First-principles data

We ran r²SCAN on Pd9SrSbP4 (P6_3mc, #186) and found that its calculated Eg is 0.00 eV.
When BiAsO4 (I4_1/a, #88) is calculated with DD-r²SCANH with spin-orbit coupling, the calculated Eg is 4.50 eV.
We ran HSE06 on InCsTe2 (I4/mcm, #140) and found that its calculated Eg is 1.93 eV. In the lab, it shows a band gap of 2.16 eV.
We ran r²SCAN on CaPdTl (P-62m) and found that its calculated Eg is 0.00 eV.
When GaAgTeSe (Pmm2, #25) is calculated with r²SCAN, the calculated Eg is 0.00 eV.
When LiGaTeS (Pna21) is calculated with HSE06, the calculated Eg is 3.25 eV.
We ran HSE06 on AlMg2LiTe4 (I-4, #82) and found that its calculated Eg is 3.06 eV.
We ran r²SCAN+rVV10 on BiKRb2 (P6_3/mmc, #194) and found that its calculated Eg is 0.28 eV.
When AgTlS (Pnma, #62) is calculated with r²SCAN, the calculated Eg is 0.65 eV.
When Cd3PI3 (Pm, #6) is calculated with G0W0 with spin-orbit coupling, the calculated Eg is 2.49 eV.
We ran HSE06 on NiCs2Cl6 (Fm-3m, #225) and found that its calculated Eg is 1.88 eV.
We ran HSE06 on GaFeTl2Se4 (P-4m2, #115) and found that its calculated Eg is 0.95 eV.
When PdBaH4 (Immm, #71) is calculated with HSE06, the calculated Eg is 2.89 eV.
When YBr4O3Cl (P-1, #2) is calculated with HSE06, the calculated Eg is 2.90 eV.
When FeTc3Nb2 (P4/mmm, #123) is calculated with r²SCAN, the calculated Eg is 0.00 eV.
When KTlCl4 (I41/a) is calculated with DD-RSH-CAM with spin-orbit coupling, the calculated Eg is 5.56 eV.